{"formula": "Cl1 Cs1 O2", "sg": "Cmcm, #63", "case": "+3% biaxial strain in the (100) plane", "xc": "mTASK", "hole mass (harmonic mean over directions) [m_e]": 3.127}